DFT results

IrRuO4 (space group Cmmm, no. 65) (1 + 1 superlattice) was studied in r2SCAN+D3(BJ), where its volume equals 10.4 Å³ per atom.
Within r2SCAN, Pd2Ga2Ge (space group P-3m1, no. 164) is found to have an energy of formation of -0.39 eV per atom.
Within PBEsol, CaPbSO6 (space group P312, no. 149) (remark: doubtful) is found to have a hole mass (harmonic mean over directions) of 4.408 m_e.
LaNiZnGa (space group R3m, no. 160) was studied in HSE06, where its calculated band gap equals 0.00 eV.
Ge7Si3 (space group Imm2) was studied in r2SCAN, where its lattice constant a equals 3.957 Å, its lattice constant b equals 3.957 Å, its lattice constant c equals 27.96 Å, its density equals 4.494 g/cm³ and its mean distance to the nearest neighbour equals 2.414 Å.
InGa2P3 (space group I-4m2, no. 119) was studied in PBEsol (remark: without LO-TO splitting), where its top optical phonon equals 357 cm⁻¹.
Within PBEsol, strontium yttrate (space group Fd-3m, no. 227) is found to have a bulk modulus of 117 GPa.
Within MACE-MPA-0 (machine-learned potential), HfNbC2 (space group P-6m2, no. 187) is found to have an energy of formation of -0.56 eV per atom.